DFT results

CaVO2 (I41/amd) was studied in r2SCAN+U, where its magnetization M equals 0.00 μB per atom.
Within r²SCAN, Ag9 Al1 S6 (P1) is found to have a magnetization M of 0.00 μB per atom.